Simulation summary

| crystal | space group | case | functional | remark | vertical luminescence energy for conduction-band electron capture, initial defect charge 0 [eV] | vertical optical transition energy for electron ionization at q = -1 [eV] | vertical photoluminescence energy for hole capture at charge -1 [eV] | vertical photoionization energy for hole emission from charge state 0 [eV] |
|---|---|---|---|---|---|---|---|---|
| wurtzite GaN | P63mc | Sc on Ga's site next to interstitial N, net spin 1 μB at charge 0 and 0 μB at charge -1 | HISS | such values missed their lab check | 0.30 | 2.30 | 1.76 | 3.76 |